Computed values

Sc4CSeS2 (I4/mmm)
functional: BEEF-vdW
remark: doubtful: the cell and its end members may not have kept one structure
mixing energy relative to Sc4CS3 and Sc4CSe3 in the I4/mmm structure: 5.443 meV per atom